formula  space group  theory  result
CaEuFeNbO6  F-43m  r2SCAN+U  magnetic moment 0.20 μB per atom
Y2Ni3IrSi4  P-4m2  r2SCAN  states at the Fermi level 0.43 per eV per atom
monoclinic Zr$_4$NS$_5$  C2/m, no. 12  r2SCAN  mean Bader charge (Zr) 1.97 e; mean Bader charge (N) -2.00 e; mean Bader charge (S) -1.17 e
orthorhombic HfO$_2$  Pbca, no. 61  r2SCAN  nearest neighbours (Hf–O) 2.05 Å